Compound; Space group; Case; Theory; Remark; Result
a-GaZnO (Ga:Zn = 1:1); -; O atom (bonded to 2 Ga and 1 Zn at 1.83 to 1.98 Å), sample 4, generated by quenching, no defect introduced; HSE06 on r2SCAN geometries; "such values missed their lab check; a learned potential made the glass"; ¹⁷O quadrupole coupling C_Q (eQV_zz/h) 4.50 MHz
thermal ALD of Mo on Mo(111) from MoH2Cp2, then O2; -; doses: 10 Pa for 2 s then 100 Pa for 10 s, with 5 s purges; a mean-field microkinetic model on r2SCAN+rVV10//rev-vdW-DF2 (worse than guessing on published processes); "this model missed its lab check; the growth of metal is probably false, as such processes give oxides; the precursor already loosens a ligand as it lands; the model has no sink for the precursor's carbon, so any that stays limits growth; saturation is unsure, as dense layers rebuild the surface; self-limited growth, with solid MoO2 favoured"; net growth per cycle of molybdenum at a deposition temperature of 300 °C 2.0 atoms/nm²
IGZO; R3m, #160; silicon atom occupying an oxygen lattice site, ordered configuration, O site coordinated by 1 Zn and 3 In, q = +4, off-site Si resembling an interstitial next to a vacancy; PBEsol; its small supercell probably lowers the symmetry; distance r(Si–Zn) to the nearest Zn (counting atoms neighbouring Si or its initial position) 5.06 angstrom
hydroxylated monoclinic HfO2(-111), with 2.3 terminal OH and 2.3 bridging OH per nm²; -; "band of the Al-O stretch of O bonded to Al and two Hf (mixed with the skeletal bend at Hf bonded to C and six O; one mode per cell) at the reacting site after the step O-H* + AlMe3 → O-AlMe2* + CH4, 1.3 nm² cell"; rev-vdW-DF2; "not checked against measurements; the product may have lower forms"; IR band intensity per simulation cell (electric field along the surface normal) 120 km/mol
amorphous SiO2 with 4.1 F per nm²; -; "O atom (bonded to H and P; donating an H bond to F) of intact adsorbed BuPO3H2, coverage 0.69 per nm²"; PBEsol ΔSCF on r2SCAN+rVV10 geometries; "its lab check passed, but had no case like this; one small patch, and a learned potential made the glass; the surface is metastable, as it has a lower form"; "O 1s binding energy (referenced to the vacuum level of the adsorbate-free surface, calibrated to one measured line) 540.31 eV; O 1s chemical shift referenced to the substrate's own O 1s line 1.53 eV"
gaseous Cu(nacnac)(CNMe); -; name: (N,N'-dimethyl-2,4-pentanediiminato)(methyl isocyanide)copper; G0W0@ωB97X-D3(BJ)//ωB97X-D3(BJ); not checked against measurements; "E_B of occupied level 31 (numbered from the HOMO, degenerate levels grouped) 23.5 eV; E_B of occupied level 32 (numbered from the HOMO, degenerate levels grouped) 25.2 eV; E_B of occupied level 33 (numbered from the HOMO, degenerate levels grouped) 27.1 eV; E_B of occupied level 34 (numbered from the HOMO, degenerate levels grouped) 30.1 eV"
gaseous BI2; -; name: boron diiodide; G0W0@ωB97X-D3(BJ)//ωB97X-D3(BJ); not checked against measurements; "E_B of occupied level 1 (numbered from the HOMO, degenerate levels grouped) 8.2 eV; E_B of occupied level 2 (numbered from the HOMO, degenerate levels grouped) 10.0 eV; E_B of occupied level 3 (numbered from the HOMO, degenerate levels grouped) 10.2 eV; E_B of occupied level 4 (numbered from the HOMO, degenerate levels grouped) 11.1 eV; E_B of occupied level 5 (numbered from the HOMO, degenerate levels grouped) 11.4 eV; E_B of occupied level 6 (numbered from the HOMO, degenerate levels grouped) 11.7 eV"
CH3OH* → CH3* + OH* on C2H5-precovered Ru(0001) (5.9 C2H5/nm²); -; slab area 1.02 × 10⁻¹⁴ cm² per cell; rev-vdW-DF2; "the program warned about an electronic state; a lower path, on which other bonds change too, may exist"; "d_TS(C-O), breaking bond 2.11 angstrom; absolute value of the transition-state imaginary frequency, frozen slab 441 cm⁻¹; Bader charge on the adsorbate in the transition state (net) -0.37 e; ΔZPE‡ (forward) -0.14 eV"
surface-hydroxylated (0001) α-Al2O3 (areal density of bridging OH = 15.3 nm⁻²); -; "C atom (in a molecule with no bond to the surface; bonded to 3 H and C; one of 4 alike) of intact adsorbed Si(OEt)4, adsorbate coverage of 0.73 per nm²"; r2SCAN ΔSCF on r2SCAN+rVV10 geometries; its lab check passed, but had no case like this; C 1s binding energy (referenced to the vacuum level of the adsorbate-free surface, calibrated to one measured line) 289.62 eV
CH3NCH adspecies on the Al termination of Ni2Al3(10-11); -; -; RPBE//rev-vdW-DF2; the same calculation in rev-vdW-DF2 missed its lab check; formation energy referenced to gas-phase CH4, NH3 and H2 1.99 eV
clean GaN(10-10) surface; -; "N atom (bonded to H and 2 C, and to Ga of the surface; donating an H bond to N) of intact adsorbed HNMe2, adsorbate coverage of 1.01 per nm²"; r2SCAN on r2SCAN+rVV10 geometries; -; "ground-state partial charge on N from Bader analysis -1.23 e; Bader charge on core-ionised N, counting the hole's positive charge -1.24 e; Bader electrons gained by the adsorbate upon core-hole creation (overestimates the charge transfer) 0.27"
aqueous cleavage of the Ge-O bond of Ge(GeH3)3-OH (a cluster model of germanium) by HF2⁻; -; with 3 extra explicit water molecules and 1 M etchant, via an associative route; ωB97M-V/SMD//B3LYP-D4; "this method missed its lab check; no saddle was found, so a constrained structure stands in for it"; "electronic energy of TS1 (Ge–F bond formation) relative to the isolated reactants -21.0 kJ mol⁻¹; electronic energy of the third transition state (Ge–O bond breaking) with respect to the separated reactants -42.7 kJ mol⁻¹"
elemental silicon; -; complex of substitutional carbon and nitrogen at an interstitial site, spin magnetic moments of 0 and 1 μB in charge states +1 and 0, respectively; HSE06; "other motions may carry the capture; the carrier changes its orbital on the way; such barriers missed their lab check, and real ones can be far lower"; Marcus barrier for electron capture in charge state +1 0.30 eV
HBr-modified α-MoO3(010) (10.8 molecules/nm² adsorbed on the bare surface); -; periodic surface cell, 1.29 nm² in area; HSE06//r2SCAN+rVV10; "a rebuilt layer, which a real surface needn't reach; the slab may be too thin"; vacuum level shift relative to the unmodified surface, referenced to the electrostatic potential deep in the slab -0.99 eV
the gas-phase ligand exchange TiH3F + AlH3 → TiH4 + AlH2F; -; -; r2SCAN-D4//ωB97X-D3(BJ); not checked against measurements; enthalpy of reaction at 298 K 65.5 kJ mol⁻¹
La2Si2O7 in the amorphous state; -; reaction La-O + HBr → La-Br + H-O of one molecule with one La-O bond, at a representative 2.64 Å La–O bond, with the attacked La coordinated by 8 O, and the leaving O by 1 Si and 3 La at 94°, 98° and 113° to that bond; rev-vdW-DF2 on r2SCAN+rVV10 geometries; "the same calculation in r2SCAN+rVV10 missed its lab check on reaction energies; a learned potential made the glass; other bonds change too; the search is unsure in glasses with a metal; the molecule falls apart with no barrier; the attacked bond doesn't fully break"; energy of the product minus that of the free molecule plus the empty glass 0.23 eV